Computed values

With transition-state theory on HSE06-D3(BJ)//r2SCAN+rVV10 with a ωB97M-V cluster correction, we obtain for the etch step (*Si)GeH2F + HF(g) + H2O(g) → *SiH + GeH2F2(g) + H2O(g) (HF breaking the last Ge-Si back bond, with H2O as the proton's relay) on H-covered Si(111) with one adatom bound to each topmost Si (cell area 1.15 nm²) (remark: r2SCAN+rVV10 missed its lab check on barriers) a log10 of the forward rate constant (s⁻¹) at 25 °C, starting from the adsorbed reactant of -24.8, a log10 of the forward rate constant (s⁻¹) at 250 °C, starting from the adsorbed reactant of -9.7 and a log10 of the forward rate constant (s⁻¹) at 600 °C, starting from the adsorbed reactant of -1.7.

With transition-state theory on r2SCAN+rVV10, we obtain for the reaction Cl* + H* → HCl(g) (recombinative desorption) at neighbouring atoms of two dimers in one row (Si-Cl and Si-H) on otherwise clean Si0.5Ge0.5(001)-(2×1) coherently strained to Si (−2.0% strain) (2.36 nm² supercell) (remark: this method missed its lab check on barriers; one random arrangement of the alloy; the products lie above the transition state; the saddle may be that of another motion) a log10 of the rate coefficient for crossing the barrier, in s⁻¹, at 400 °C of -2.9, a log10 of the rate coefficient for crossing the barrier, in s⁻¹, at 600 °C of 1.1, a log10 of the rate coefficient for crossing the barrier, in s⁻¹, at 800 °C of 3.6 and a log10 of the rate coefficient for crossing the barrier, in s⁻¹, at 1000 °C of 5.3.

Calculations on the reaction O-H* + O-Hf(NEtMe)3* → (O)2Hf(NEtMe)2* + HNEtMe (later ligand exchange; following O-H* + Hf(NEtMe)4 → O-Hf(NEtMe)3* + HNEtMe; the grafted Hf is bonded to one O and one OH of the surface) on hydroxylated hexagonal-phase La2O3 (0001) (OH coverage = 10.0 nm⁻²) (1.20 nm² supercell) with transition-state theory on ωB97M-V//r2SCAN+rVV10 (remark: r2SCAN+rVV10 missed its lab check on barriers) yield a log10 of the rate coefficient for crossing the barrier, in s⁻¹, at 100 °C of 10.3, a log10 of the rate coefficient for crossing the barrier, in s⁻¹, at 200 °C of 10.8, a log10 of the rate coefficient for crossing the barrier, in s⁻¹, at 300 °C of 11.2 and a log10 of the rate coefficient for crossing the barrier, in s⁻¹, at 400 °C of 11.4.

Calculations on the reaction Cl* + H* → HCl(g) (recombinative desorption) at the two atoms of one dimer (Ge-Cl and Ge-H) on otherwise clean Ge(001)-2×1, strained by −1.5% in its plane (2.48 nm² cell) with transition-state theory on HSE06-D3(BJ)//r2SCAN+rVV10 (remark: r2SCAN+rVV10 missed its lab check on barriers; the products lie above the transition state) yield a log10 of the rate coefficient for crossing the barrier, in s⁻¹, at 300 °C of -0.8, a log10 of the rate coefficient for crossing the barrier, in s⁻¹, at 400 °C of 1.2 and a log10 of the rate coefficient for crossing the barrier, in s⁻¹, at 500 °C of 2.8.

Calculations on the reaction O-SiMe2(NMe2)* + H2O → O-SiMe(NMe2)(OH)* + CH4 (co-reactant's ligand exchange; following O-H* + SiMe2(NMe2)2 → O-SiMe2(NMe2)* + HNMe2; the grafted Si is bonded to one O of the surface) on OH-terminated α-cristobalite SiO2(101), 4.9 single SiOH/nm² (1.63 nm² supercell) with transition-state theory on ωB97M-V//r2SCAN+rVV10 with a CCSD(T) cluster correction (remark: r2SCAN+rVV10 missed its lab check on barriers; a higher saddle may lie on the way) yield a base-10 logarithm of the rate constant (s⁻¹) at 300 °C, with the adsorbed state as the initial state of -9.2 and a base-10 logarithm of the rate constant (s⁻¹) at 400 °C, with the adsorbed state as the initial state of -6.0.

With transition-state theory on ωB97M-V//r2SCAN+rVV10 with a CCSD(T) cluster correction, we obtain for the reaction PH2* → PH* + H* (decomposition of an adsorbed fragment; the group's H moves to a surface C atom that is two bonds from its site) at two neighbouring atoms of a step's edge (C-PH2 and bare C) on 4H-SiC(0001) with bilayer-height steps and H termination away from the reaction site (2.62 nm² supercell) (remark: r2SCAN+rVV10 missed its lab check on barriers) a log10 k (s⁻¹) for barrier crossing from the initial state of the path, 1100 °C of 10.7, a log10 k (s⁻¹) for barrier crossing from the initial state of the path, 1350 °C of 11.0 and a log10 k (s⁻¹) for barrier crossing from the initial state of the path, 1600 °C of 11.3.

With transition-state theory on r2SCAN+rVV10, we obtain for the etch step *MoO2 + *Cl → MoO2Cl(g) (the Mo is an adatom, and takes Cl from the terrace) on Mo(110) with 3.6 Cl/nm² on the terrace (1.12 nm² supercell) (remark: not checked against measurements; a higher saddle may lie on the way; the products lie above the transition state) a log10 of the rate coefficient for barrier crossing in s⁻¹ at 25 °C of 2.6, a log10 of the rate coefficient for barrier crossing in s⁻¹ at 250 °C of 6.9 and a log10 of the rate coefficient for barrier crossing in s⁻¹ at 600 °C of 9.2.

Calculations on the etch step *Al + *OH + HF(g) + HF(g) → *Al-F + HF(g) + H2O(g) (HF turning OH into H2O, with a second HF as the proton's relay) on a-Al2O3 surface, OH coverage 7.2 nm⁻² (1.11 nm² supercell) with transition-state theory on r2SCAN+rVV10 (remark: not checked against measurements; one patch of a glass that a learned potential made; other bonds change too; the products lie above the transition state; the surface is metastable, as it has a lower form) yield a base-10 logarithm of the forward rate constant in s⁻¹ at 25 °C, with the adsorbed state as the initial state of 6.1, a base-10 logarithm of the forward rate constant in s⁻¹ at 250 °C, with the adsorbed state as the initial state of 9.0 and a base-10 logarithm of the forward rate constant in s⁻¹ at 600 °C, with the adsorbed state as the initial state of 10.5.

Calculations on the reaction N-H* + N-Si(SiCl3)Cl2* → (N)2Si(SiCl3)Cl* + HCl (later ligand exchange; following N-H* + Si2Cl6 → N-Si(SiCl3)Cl2* + HCl; the grafted Si is bonded to one NH of the surface; SiCl3 = trichlorosilyl) on β-Si3N4(0001), surface coverage 6.0 NH2 nm⁻² and 6.0 NH nm⁻² (1.50 nm² supercell) with transition-state theory on RPBE//r2SCAN+rVV10 (remark: r2SCAN+rVV10 missed its lab check on barriers; may be largely strain; the products lie above the transition state; the saddle may be that of another motion) yield a log10 of the rate coefficient for crossing the barrier, in s⁻¹, at 100 °C of -5.1, a log10 of the rate coefficient for crossing the barrier, in s⁻¹, at 200 °C of -1.1, a log10 of the rate coefficient for crossing the barrier, in s⁻¹, at 300 °C of 1.6 and a log10 of the rate coefficient for crossing the barrier, in s⁻¹, at 400 °C of 3.5.

Calculations on the reaction O-H* + ZnEt2 → O-ZnEt* + C2H6 (first ligand exchange) on OH-covered wurtzite ZnO(0001) with 5.6 bridging OH groups per nm² (1.08 nm² supercell) with transition-state theory on ωB97M-V//r2SCAN+rVV10 (remark: r2SCAN+rVV10 missed its lab check on barriers; a barrierless path may exist; a higher saddle may lie on the way; the polar slab has an unscreened field) yield a log10 k_int (k_int in s⁻¹, from an intermediate) at 100 °C of -3.8, a log10 k_int (k_int in s⁻¹, from an intermediate) at 200 °C of -0.4, a log10 k_int (k_int in s⁻¹, from an intermediate) at 300 °C of 1.8 and a log10 k_int (k_int in s⁻¹, from an intermediate) at 400 °C of 3.3.

With transition-state theory on rev-vdW-DF2//r2SCAN+rVV10, we obtain for the etch step *PtCl3 + *Cl → PtCl4(g) (the Pt is an adatom, and takes Cl from the terrace) on Pt(111) with 0.9 Cl/nm² on the terrace (1.07 nm² supercell) (remark: not checked against measurements; its electronic state is in doubt; the products lie above the transition state) a log10 of the rate coefficient for barrier crossing in s⁻¹ at 25 °C of 4.6, a log10 of the rate coefficient for barrier crossing in s⁻¹ at 250 °C of 8.1 and a log10 of the rate coefficient for barrier crossing in s⁻¹ at 600 °C of 9.9.

With transition-state theory on r2SCAN+rVV10, we obtain for the reaction PH2C(CH3)3(g) → PHC(CH3)3* + H* (dissociative adsorption; PHC(CH3)3 goes to the In atom and H to the P atom) at the two atoms of one dimer (bare In and bare P) on mixed-dimer (2×4) reconstruction of clean InP(001) (2.77 nm² supercell) (remark: this method missed its lab check on barriers) a base-10 logarithm of the rate constant (s⁻¹) at 400 °C, with the adsorbed state as the initial state of 5.0, a base-10 logarithm of the rate constant (s⁻¹) at 550 °C, with the adsorbed state as the initial state of 6.4 and a base-10 logarithm of the rate constant (s⁻¹) at 700 °C, with the adsorbed state as the initial state of 7.4.

With transition-state theory on rev-vdW-DF2//r2SCAN+rVV10, we obtain for the reaction Cl* + H* → HCl(g) (recombinative desorption) at the two atoms of one dimer (Si-Cl and Si-H) on otherwise H-terminated Si0.75Ge0.25(001)-(2×1), coherently strained to Si (−1.0% strain) (2.36 nm² supercell) (remark: r2SCAN+rVV10 missed its lab check on barriers; one random arrangement of the alloy; the products lie above the transition state; the saddle may be that of another motion) a log10 of the rate coefficient for crossing the barrier, in s⁻¹, at 400 °C of -4.2, a log10 of the rate coefficient for crossing the barrier, in s⁻¹, at 600 °C of 0.2, a log10 of the rate coefficient for crossing the barrier, in s⁻¹, at 800 °C of 2.9 and a log10 of the rate coefficient for crossing the barrier, in s⁻¹, at 1000 °C of 4.8.

With transition-state theory on ωB97M-V//r2SCAN+rVV10, we obtain for the reaction SiH2(g) + H* → SiH3* (insertion in a surface bond) at a surface Ga atom on GaN(0001) with adsorbed H (H on 3 of every 4 surface atoms, 1.05 nm² slab cell) (remark: not checked against measurements) a base-10 logarithm of the rate constant (s⁻¹) at 700 °C, with the adsorbed state as the initial state of 10.4, a base-10 logarithm of the rate constant (s⁻¹) at 900 °C, with the adsorbed state as the initial state of 10.9 and a base-10 logarithm of the rate constant (s⁻¹) at 1100 °C, with the adsorbed state as the initial state of 11.1.

Calculations on the ligand transfer O* + MoF6 → O-MoF5* + F*, which hands F to a top Hf atom (originally bonded to 6 O) on bare monoclinic HfO2(-111) (1.31 nm² cell) with transition-state theory on r2SCAN+rVV10 (remark: not checked against measurements; a higher saddle may lie on the way) yield a base-10 logarithm of the forward rate constant in s⁻¹ at 150 °C, with the adsorbed state as the initial state of 10.8, a base-10 logarithm of the forward rate constant in s⁻¹ at 250 °C, with the adsorbed state as the initial state of 11.1 and a base-10 logarithm of the forward rate constant in s⁻¹ at 350 °C, with the adsorbed state as the initial state of 11.4.

With transition-state theory on rev-vdW-DF2//r2SCAN+rVV10, we obtain for the etch step *RuOF2 + *F → RuOF3(g) (the Ru is an adatom, and takes F from the terrace) on Ru(0001) with 8.9 F per nm² on its terrace (1.01 nm² cell) (remark: not checked against measurements; its electronic state is in doubt; the products lie above the transition state) a log10 of the rate coefficient for barrier crossing in s⁻¹ at 25 °C of 4.9, a log10 of the rate coefficient for barrier crossing in s⁻¹ at 250 °C of 8.4 and a log10 of the rate coefficient for barrier crossing in s⁻¹ at 600 °C of 10.3.